Calculated properties

Calculations on hexagonal InO3Sc (space group P63/mmc, no. 194) with MACE-MPA-0+D3(BJ) (machine-learned potential) yield a lowest optical phonon at the zone centre (negative if imaginary) of 68.08 cm⁻¹.
With MACE-MPA-0 (machine-learned potential), we obtain for tetragonal CdMg2O4Sn (space group P4mm, no. 99) a lowest optical phonon at the zone centre (negative if imaginary) of -125.4 cm⁻¹.
Calculations on orthorhombic ordered Ta0.5Nb0.5Al3 (space group Cmmm, no. 65) (-2.25% biaxial strain in (010), no Poisson relaxation) with MACE-MPA-0 (machine-learned potential) yield a lowest optical phonon at the zone centre (negative if imaginary) of 142.5 cm⁻¹.
With PBE, we obtain for tetragonal ordered Ba0.5Sr0.5ZrO3 (space group P4/mmm, no. 123) a lowest optical phonon at the zone centre (negative if imaginary) of -34.73 cm⁻¹.
With PET-OMat-S (machine-learned potential), we obtain for GeSi2C3 (space group I-4m2) (on the lattice of PbSi2C3) a lowest optical phonon at the zone centre (negative if imaginary) of 216.4 cm⁻¹.
Calculations on 1T-PtSe2 (space group P-3m1) (-4.5% biaxial strain in the (0001) plane) with PBE+D3(BJ) yield a lowest optical phonon at the zone centre (negative if imaginary) of 168.5 cm⁻¹.
Calculations on orthorhombic Ge2LuMgSc (space group Cmmm, no. 65) with SevenNet-l3i5 (machine-learned potential) yield a lowest optical phonon at the zone centre (negative if imaginary) of 67.65 cm⁻¹.
Calculations on orthorhombic ordered Zn0.8Hg0.2Te (space group Imm2, no. 44) with PET-MAD-S 1.6+D3(BJ) (machine-learned potential) yield a lowest optical phonon at the zone centre (negative if imaginary) of 28.22 cm⁻¹.
Calculations on cubic Ba2GaO6Ta (space group Fm-3m, no. 225) with SevenNet-l3i5+D3(BJ) (machine-learned potential) yield a lowest optical phonon at the zone centre (negative if imaginary) of 126.3 cm⁻¹.
With PBEsol, we obtain for LiAlS2 (space group P3m1) (+3% biaxial strain in the (0001) plane) a lowest optical phonon at the zone centre (negative if imaginary) of 91.85 cm⁻¹.
With PET-OMat-S (machine-learned potential), we obtain for Zr3Ge3N8 (space group R3) a lowest optical phonon at the zone centre (negative if imaginary) of 74.52 cm⁻¹.
With PBEsol, we obtain for trigonal ordered In0.5Al0.5N (space group P3m1, no. 156) (same cell size and shape as GaAlN2) a lowest optical phonon at the zone centre (negative if imaginary) of 112.9 cm⁻¹, a mean electronic relative permittivity of 5.579 and a long-wavelength refractive index (mean over directions) of 2.362.
Calculations on monoclinic FeO6Zn5 (space group Cm, no. 8) with MACE-MPA-0 (machine-learned potential) yield a lowest optical phonon at the zone centre (negative if imaginary) of 79.93 cm⁻¹.
Calculations on rhombohedral Al3BiO6 (space group R3, no. 146) with MACE-MPA-0 (machine-learned potential) yield a lowest optical phonon at the zone centre (negative if imaginary) of 123.6 cm⁻¹.
With rev-vdW-DF2, we obtain for 2H-tungsten diselenide a lowest optical phonon at the zone centre (negative if imaginary) of 22.27 cm⁻¹.
Calculations on trigonal Al3Ba2LaO9 (space group P-3m1, no. 164) with PET-OMat-S (machine-learned potential) yield a lowest optical phonon at the zone centre (negative if imaginary) of 90.15 cm⁻¹.
With PET-OMAD-S (machine-learned potential), we obtain for a two-dimensional crystal of ordered W0.5Mo0.5SSe a lowest optical phonon at the zone centre (negative if imaginary) of 62.98 cm⁻¹.
With PET-OMAD-S (machine-learned potential), we obtain for tetragonal Ge6HfSi5 (space group P-4m2, no. 115) a lowest optical phonon at the zone centre (negative if imaginary) of -41.48 cm⁻¹.
Calculations on SnS (space group P63mc) with LDA yield a lowest optical phonon at the zone centre (negative if imaginary) of 45.42 cm⁻¹.
With PBEsol, we obtain for KAlTe2 (space group I4/mcm) (+2% biaxial strain in the (001) plane, other dimensions held) a lowest optical phonon at the zone centre (negative if imaginary) of 55.84 cm⁻¹, a mean electronic relative permittivity of 6.385 and a long-wavelength refractive index (mean over directions) of 2.527.
Calculations on orthorhombic CrKLaO3 (space group Imm2, no. 44) with MACE-MPA-0 (machine-learned potential) (remark: not the ground state) yield a lowest optical phonon at the zone centre (negative if imaginary) of -123.8 cm⁻¹.
Calculations on trigonal Al2NP (space group P3m1, no. 156) (at a pressure of 15 GPa) with PET-OMat-S (machine-learned potential) yield a lowest optical phonon at the zone centre (negative if imaginary) of 187.1 cm⁻¹.
Calculations on tetragonal Ga2NP (space group P-4m2, no. 115) with r2SCAN yield a lowest optical phonon at the zone centre (negative if imaginary) of 128.1 cm⁻¹.
With PET-MAD-S 1.6 (machine-learned potential), we obtain for SrTiO3 (space group P4mm) (on the lattice of BaTiO3) a lowest optical phonon at the zone centre (negative if imaginary) of -142.5 cm⁻¹.
With PET-MAD-S 1.6 (machine-learned potential), we obtain for monoclinic Al3BIn2N6 (space group Cm, no. 8) a lowest optical phonon at the zone centre (negative if imaginary) of -309.1 cm⁻¹.
Calculations on monoclinic CuO6ScSi2 (space group C2/c, no. 15) with MACE-MPA-0 (machine-learned potential) yield a lowest optical phonon at the zone centre (negative if imaginary) of 53.07 cm⁻¹.
Calculations on Ca2Y2CBi2 (space group P-6m2) with PET-MAD-S 1.6 (machine-learned potential) yield a lowest optical phonon at the zone centre (negative if imaginary) of 54.76 cm⁻¹.
With PBEsol, we obtain for CuPt-ordered InGaSb2 (space group R3m) a lowest optical phonon at the zone centre (negative if imaginary) of 33.04 cm⁻¹.
Calculations on hexagonal OTe2Y2 (space group P-6m2, no. 187) with MACE-MPA-0 (machine-learned potential) yield a lowest optical phonon at the zone centre (negative if imaginary) of 13.32 cm⁻¹.
Calculations on delta-tungsten mononitride (space group P-6m2, no. 187) (uniaxial [11-20] strain of +1.5%) with PBE yield a lowest optical phonon at the zone centre (negative if imaginary) of 441.7 cm⁻¹.
With PBE, we obtain for rhombohedral CGeSn2 (space group R3m, no. 160) a lowest optical phonon at the zone centre (negative if imaginary) of 56.35 cm⁻¹.
With MACE-MPA-0 (machine-learned potential), we obtain for K3TaNb2O9 (space group Cm) a lowest optical phonon at the zone centre (negative if imaginary) of 71.36 cm⁻¹.